Computed values

Task: estimate the PBEsol result for P at the Σ9 (114)[1-10] symmetric tilt grain boundary in bcc W (one solute atom per 0.85 nm²) (remark: the same calculation in r2SCAN missed its lab check).
Answer: segregation energy at the most stable site, relative to a substitutional site in bulk W (negative = favorable segregation) -2.65 eV